formula, space group, system, method, specific surface energy [J/m2]
keithconnite (Pd20Te7), -, (11-20)-oriented surface, DFT-r2SCAN, 0.8
Sn5SbTe4, No. 139, (114)-oriented surface, r2SCAN+rVV10, 0.4
Y3AuO, No. 62, (101)-oriented surface, r2SCAN+rVV10, 1.5
TaMo, No. 65, (010)-oriented surface, DFT-r2SCAN, 2.7
BeSnAsP, No. 9, (22-3)-oriented surface, r2SCAN+rVV10, 1.1
BaCuGe, No. 187, (10-11)-oriented surface, DFT-r2SCAN, 0.7
Ba2Lu2O5, No. 46, (211)-oriented surface, DFT-r2SCAN, 1.0
Tm4RhAg, No. 216, (110)-oriented surface, DFT-r2SCAN, 1.2
Cu2ZnSiTe4, I-4, (101) surface, r2SCAN+rVV10, 0.5
chalcopyrite GaSb0.5As0.5, -, (211)-oriented surface, r2SCAN+rVV10, 0.8
Sc5BS4, No. 87, (001)-oriented surface, DFT-r2SCAN, 0.8
Mg3ZnO4, Pm-3m, (310) surface, DFT-r2SCAN, 1.5
CdAl12O19, No. 194, (10-10)-oriented surface, r2SCAN+rVV10, 2.3
Ti2NbZn, I4/mmm, (112) surface, r2SCAN+rVV10, 2.3
BaC4O4, No. 140, (100)-oriented surface, r2SCAN+rVV10, 0.4
AuGaSn, No. 187, (10-13)-oriented surface, DFT-r2SCAN, 0.6
TiTc, No. 221, (100)-oriented surface, DFT-r2SCAN, 2.8
BaY2F8, C2/m, (130) surface, DFT-r2SCAN, 0.6
NaErTi2O6, Pmn21, (110) surface, r2SCAN+rVV10, 1.6
L10 FePt, No. 123, (101)-oriented surface, DFT-r2SCAN, 1.9
Hf3Zr2Si4, No. 92, (110)-oriented surface, DFT-r2SCAN, 2.0
Ti2BN, No. 63, (010)-oriented surface, DFT-r2SCAN, 2.0
MgCuSn, No. 216, (100)-oriented surface, DFT-r2SCAN, 1.1
SrCaSn, No. 62, (100)-oriented surface, DFT-r2SCAN, 0.6